At the DFT (PBEsol) level, ZnCuPd in I4mm shows an elastic constant C13 of 155.5 GPa, an elastic constant C33 of 170.9 GPa, an elastic constant C44 of 100.6 GPa and a Poisson's ratio (Hill average) of 0.378.
At the DFT-LDA level, Zn2SeTe in I-42d shows an elastic constant C13 of 50.60 GPa, an elastic constant C33 of 86.93 GPa, an elastic constant C44 of 39.08 GPa, a Poisson's ratio (Hill average) of 0.301, a longitudinal speed of sound in a polycrystal of 4.196 km/s and a transverse speed of sound in a polycrystal of 2.237 km/s.
According to DFT (PBEsol), CrV3B8 in P6/mmm has an elastic constant C13 of 140.9 GPa, an elastic constant C33 of 437.7 GPa, an elastic constant C44 of 224.0 GPa, a highest zone-centre vibration of the computed cell of 951.9 cm⁻¹, a largest spin moment on one atom of 0.909 μB and an energy of mixing from VB2 and CrB2 in the P6/mmm structure of -3.675 meV/atom.
At the hybrid DFT (HSE06) level, CuAuY in I4mm shows an elastic constant C13 of 74.93 GPa, an elastic constant C33 of 169.7 GPa, an elastic constant C44 of 17.16 GPa, a Poisson's ratio (Hill average) of 0.353, a longitudinal speed of sound in a polycrystal of 3.619 km/s and a transverse speed of sound in a polycrystal of 1.726 km/s.
According to DFT (PBEsol), CuCdLa2 in P4/mmm has an elastic constant C13 of 47.49 GPa, an elastic constant C33 of 63.94 GPa, an elastic constant C44 of 28.21 GPa, a Drude plasma energy (mean over directions) of 4.234 eV, a Drude plasma energy (in the basal plane) of 4.245 eV and a Drude plasma energy (along c) of 4.211 eV.
At the DFT (PBEsol) level, AuGaSnS4 in I-4 shows an elastic constant C13 of 32.38 GPa, an elastic constant C33 of 58.39 GPa, an elastic constant C44 of 18.75 GPa, a Poisson's ratio (Hill average) of 0.312, a longitudinal speed of sound in a polycrystal of 3.276 km/s and a transverse speed of sound in a polycrystal of 1.711 km/s.
According to DFT (PBEsol), In2CsRbSe4 in P-6m2 has an elastic constant C13 of 23.02 GPa, an elastic constant C33 of 70.33 GPa, an elastic constant C44 of 18.71 GPa, a Poisson's ratio (Hill average) of 0.296, a longitudinal speed of sound in a polycrystal of 3.384 km/s and a transverse speed of sound in a polycrystal of 1.821 km/s.
According to DFT (PBEsol), AlNa2H5 in P4/mmm has an elastic constant C13 of 9.36 GPa, an elastic constant C33 of 89.14 GPa, an elastic constant C44 of 2.11 GPa and a Poisson's ratio (Hill average) of 0.344.
According to DFT (PBEsol), MgGeN2 in I-42d has an elastic constant C13 of 135.6 GPa, an elastic constant C33 of 175.9 GPa, an elastic constant C44 of 134.5 GPa, a Poisson's ratio (Hill average) of 0.284, a longitudinal speed of sound in a polycrystal of 7.687 km/s and a transverse speed of sound in a polycrystal of 4.225 km/s.
At the DFT (PBEsol) level, Au3Zn in P-6m2 shows an elastic constant C13 of 134.1 GPa, an elastic constant C33 of 236.7 GPa, an elastic constant C44 of 36.39 GPa, a Drude plasma energy (mean over directions) of 7.636 eV, a Drude plasma energy (in the basal plane) of 7.672 eV and a Drude plasma energy (along c) of 7.564 eV.
At the DFT (PBEsol) level, Cu2PtHf in P4/mmm shows an elastic constant C13 of 140.2 GPa, an elastic constant C33 of 194.1 GPa, an elastic constant C44 of 28.66 GPa, a Poisson's ratio (Hill average) of 0.411, a longitudinal speed of sound in a polycrystal of 3.935 km/s and a transverse speed of sound in a polycrystal of 1.529 km/s.
According to DFT (r2SCAN), chalcopyrite BeGeN2 has an elastic constant C13 of 140.4 GPa, an elastic constant C33 of 358.2 GPa, an elastic constant C44 of 204.6 GPa, a Poisson's ratio (Hill average) of 0.203, a longitudinal speed of sound in a polycrystal of 9.137 km/s and a transverse speed of sound in a polycrystal of 5.576 km/s.
At the DFT (PBEsol) level, Al3AgAs2Se2 in P-4m2 shows an elastic constant C13 of 53.93 GPa, an elastic constant C33 of 92.72 GPa, an elastic constant C44 of 29.12 GPa, a Poisson's ratio (Hill average) of 0.328, a longitudinal speed of sound in a polycrystal of 4.791 km/s and a transverse speed of sound in a polycrystal of 2.421 km/s.
At the DFT (PBEsol) level, Al2ZrGe in I4/mmm shows an elastic constant C13 of 46.68 GPa, an elastic constant C33 of 205.4 GPa, an elastic constant C44 of 62.73 GPa, a Drude plasma energy (mean over directions) of 4.566 eV, a Drude plasma energy (in the basal plane) of 4.199 eV and a Drude plasma energy (along c) of 5.221 eV.
According to DFT (PBEsol), Pt2AgGa in P4/mmm has an elastic constant C13 of 164.4 GPa, an elastic constant C33 of 236.2 GPa, an elastic constant C44 of 68.58 GPa, a Drude plasma energy (mean over directions) of 6.830 eV, a Drude plasma energy (in the basal plane) of 6.350 eV and a Drude plasma energy (along c) of 7.701 eV.
At the DFT (PBEsol) level, HgBe4S5 in R3m shows an elastic constant C13 of 46.79 GPa, an elastic constant C33 of 202.1 GPa, an elastic constant C44 of 42.00 GPa, a Poisson's ratio (Hill average) of 0.265, a longitudinal speed of sound in a polycrystal of 6.017 km/s and a transverse speed of sound in a polycrystal of 3.403 km/s.
At the BLYP+D3 level, KCsBr2 in R-3m shows an elastic constant C13 of 11.25 GPa, an elastic constant C33 of 22.29 GPa, an elastic constant C44 of 10.51 GPa, a Poisson's ratio (Hill average) of 0.282, a longitudinal speed of sound in a polycrystal of 2.787 km/s and a transverse speed of sound in a polycrystal of 1.536 km/s.
At the rev-vdW-DF2 level, Ga2Mg2Se3Te2 in P-3m1 shows an elastic constant C13 of 13.09 GPa, an elastic constant C33 of 51.81 GPa, an elastic constant C44 of 14.26 GPa and a Poisson's ratio (Hill average) of 0.255.
According to DFT (PBEsol), Cd3Mg2S4Se in R3m has an elastic constant C13 of 39.92 GPa, an elastic constant C33 of 90.24 GPa, an elastic constant C44 of 14.48 GPa, a Poisson's ratio (Hill average) of 0.365, a longitudinal speed of sound in a polycrystal of 4.456 km/s and a transverse speed of sound in a polycrystal of 2.057 km/s.
According to DFT (PBEsol), Al2AsSb in R3m has an elastic constant C13 of 33.09 GPa, an elastic constant C33 of 120.0 GPa, an elastic constant C44 of 29.00 GPa, a Poisson's ratio (Hill average) of 0.271, a Vickers hardness (empirical estimate) of 4.968 GPa and a longitudinal speed of sound in a polycrystal of 5.119 km/s.
At the DFT (PBEsol) level, Al2AgZr in P4/mmm shows an elastic constant C13 of 83.38 GPa, an elastic constant C33 of 169.3 GPa, an elastic constant C44 of 79.85 GPa, a Drude plasma energy (mean over directions) of 4.693 eV, a Drude plasma energy (in the basal plane) of 4.290 eV and a Drude plasma energy (along c) of 5.409 eV.
At the DFT (PBEsol) level, SnRh in P63/mmc shows an elastic constant C13 of 117.7 GPa, an elastic constant C33 of 256.0 GPa, an elastic constant C44 of 101.5 GPa and a Poisson's ratio (Hill average) of 0.363.
According to DFT (PBEsol), Sr3Se2Te in P-3m1 has an elastic constant C13 of 29.12 GPa, an elastic constant C33 of 66.82 GPa, an elastic constant C44 of 34.89 GPa, a Poisson's ratio (Hill average) of 0.239, a longitudinal speed of sound in a polycrystal of 4.015 km/s and a transverse speed of sound in a polycrystal of 2.352 km/s.
According to rev-vdW-DF2, Ba2SrIn in P4/mmm has an elastic constant C13 of 10.77 GPa, an elastic constant C33 of 16.42 GPa, an elastic constant C44 of 11.99 GPa, a Poisson's ratio (Hill average) of 0.235, a longitudinal speed of sound in a polycrystal of 2.513 km/s and a transverse speed of sound in a polycrystal of 1.480 km/s.
According to DFT (PBEsol), Al2CuAuO4 in P-6m2 has an elastic constant C13 of 101.4 GPa, an elastic constant C33 of 537.6 GPa, an elastic constant C44 of 36.28 GPa, a Poisson's ratio (Hill average) of 0.317, a longitudinal speed of sound in a polycrystal of 6.264 km/s and a transverse speed of sound in a polycrystal of 3.245 km/s.
According to DFT (r2SCAN), InTi in P4/mmm has an elastic constant C13 of 75.86 GPa, an elastic constant C33 of 160.6 GPa, an elastic constant C44 of 87.91 GPa, a Poisson's ratio (Hill average) of 0.250, a longitudinal speed of sound in a polycrystal of 5.201 km/s and a transverse speed of sound in a polycrystal of 3.003 km/s.
According to vdW-DF2, AlCu2Sr in R-3m has an elastic constant C13 of 19.88 GPa, an elastic constant C33 of 83.32 GPa, an elastic constant C44 of 14.63 GPa, a Poisson's ratio (Hill average) of 0.285, a longitudinal speed of sound in a polycrystal of 4.332 km/s and a transverse speed of sound in a polycrystal of 2.376 km/s.
According to rVV10, ZrIn2Cl6 in P-3m1 has an elastic constant C13 of 11.59 GPa, an elastic constant C33 of 34.70 GPa, an elastic constant C44 of 1.03 GPa and a Poisson's ratio (Hill average) of 0.393.
At the rev-vdW-DF2 level, GaCuPdBa in R3m shows an elastic constant C13 of 26.80 GPa, an elastic constant C33 of 79.70 GPa, an elastic constant C44 of 11.57 GPa, a Poisson's ratio (Hill average) of 0.332, a longitudinal speed of sound in a polycrystal of 3.493 km/s and a transverse speed of sound in a polycrystal of 1.752 km/s.
According to hybrid DFT (HSE06), TiScP2 in P4/mmm has an elastic constant C13 of 40.39 GPa, an elastic constant C33 of 305.3 GPa, an elastic constant C44 of 62.76 GPa, a Poisson's ratio (Hill average) of 0.230, a longitudinal speed of sound in a polycrystal of 7.812 km/s and a transverse speed of sound in a polycrystal of 4.627 km/s.
At the DFT (PBEsol) level, Al4PAsSb2 in P3m1 shows an elastic constant C13 of 33.01 GPa, an elastic constant C33 of 131.9 GPa, an elastic constant C44 of 25.96 GPa, a Poisson's ratio (Hill average) of 0.279, a Vickers hardness (empirical estimate) of 4.948 GPa and a longitudinal speed of sound in a polycrystal of 5.332 km/s.
At the hybrid DFT (HSE06) level, Ti2SiC in R3m shows an elastic constant C13 of 98.00 GPa, an elastic constant C33 of 372.6 GPa, an elastic constant C44 of 143.0 GPa, a Poisson's ratio (Hill average) of 0.201, a longitudinal speed of sound in a polycrystal of 8.944 km/s and a transverse speed of sound in a polycrystal of 5.472 km/s.